[r²SCAN+DMFT at 600 K with a fixed double counting, paramagnetic, from the conductivity under 0.5 eV] HoFe6Ga6 (space group Immm): plasma energy of the conductivity under 0.5 eV by DMFT = 3.84 eV
[r²SCAN+DMFT at 600 K with a fixed double counting, paramagnetic, from the conductivity under 0.5 eV] Fe5Ir3 (space group Cmmm): plasma energy of the conductivity under 0.5 eV by DMFT = 5.44 eV
[r²SCAN+DMFT at 600 K with no U on the anions and a fixed double counting, paramagnetic, from the conductivity under 0.5 eV] tetragonal Mn2Sb (space group P4/nmm): plasma energy of the conductivity under 0.5 eV by DMFT = 2.90 eV
[r²SCAN+DMFT at 600 K with a fixed double counting, paramagnetic, from the conductivity under 0.5 eV] Fe2Ga3Mn4 (space group P-3m1): plasma energy of the conductivity under 0.5 eV by DMFT = 3.53 eV
[r²SCAN+DMFT at 600 K with J = 0.2 eV and a fixed double counting, paramagnetic, from the conductivity under 0.5 eV] FeMn2Si (space group F-43m), j: 0.2, double counting: fixed, bands: r2scan, kelvin: 600, wavelength: 5000: plasma energy of the conductivity under 0.5 eV by DMFT = 3.26 eV
[r²SCAN+DMFT at 600 K with no U on the anions, paramagnetic, from the conductivity under 0.5 eV] ZrNbN2 (space group P4/mmm), double counting: following, kelvin: 600, wavelength: 450: plasma energy of the conductivity under 0.5 eV by DMFT = 8.61 eV
[r²SCAN+DMFT at 600 K with a fixed double counting, paramagnetic, from the conductivity under 0.5 eV] FeLa2Mn3Si4 (space group P-4m2): plasma energy of the conductivity under 0.5 eV by DMFT = 3.09 eV
[r²SCAN+DMFT at 600 K with a fixed double counting, paramagnetic, from the conductivity under 0.5 eV] AlB2Mn2 MAB phase, double counting: fixed, bands: r2scan, kelvin: 600, wavelength: 5000: plasma energy of the conductivity under 0.5 eV by DMFT = 2.70 eV
[r²SCAN+DMFT at 600 K with no U on the anions, paramagnetic, from the conductivity under 0.5 eV] 2H-BaCoO3: plasma energy of the conductivity under 0.5 eV by DMFT = 1.86 eV
[r²SCAN+DMFT at 600 K with no U on the anions, paramagnetic, from the conductivity under 0.5 eV] BiTi8O7 (space group Cmmm): plasma energy of the conductivity under 0.5 eV by DMFT = 3.06 eV
[r²SCAN+DMFT at 600 K with no U on the anions, paramagnetic, from the conductivity under 0.5 eV] O4Ti3 (space group I4/mmm): plasma energy of the conductivity under 0.5 eV by DMFT = 5.26 eV
[r²SCAN+DMFT at 600 K with a fixed double counting, paramagnetic, from the conductivity under 0.5 eV] GdMnSi (space group P4/nmm): plasma energy of the conductivity under 0.5 eV by DMFT = 3.32 eV
[PBEsol+DMFT at 600 K with no U on the anions and a fixed double counting, paramagnetic, from the conductivity under 0.5 eV] spinel CoNi2O4 (space group Fd-3m), double counting: fixed, bands: pbesol, kelvin: 600, wavelength: 5000: plasma energy of the conductivity under 0.5 eV by DMFT = 3.48 eV
[r²SCAN+DMFT at 600 K with no U on the anions, paramagnetic, from the conductivity under 0.5 eV] Li5MoO5 (space group C2/m): plasma energy of the conductivity under 0.5 eV by DMFT = 2.07 eV
[PBEsol+DMFT at 600 K with no U on the anions, paramagnetic, from the conductivity under 0.5 eV] MgTi2O4 (space group R3m), double counting: following, bands: pbesol, kelvin: 600, wavelength: 5000: plasma energy of the conductivity under 0.5 eV by DMFT = 2.56 eV